Calculated properties

Si2H6/CoSi2(111), clean surface, Si-Co-Si trilayer termination, 0.91 intact molecules per nm²; r2SCAN+rVV10 (remark: at best metastable, as a reacted form is lower in r2SCAN+rVV10); closest-contact distance between adsorbate Si and surface Si atoms not bonded to each other: 3.84 Å; largest change in Si-Si bond length on adsorption: 0.007 Å; largest change in Si–H bond distance upon adsorption: 0.002 Å